TiAl2Si (Cmcm, orthorhombic) / PBEsol / bulk modulus 118 GPa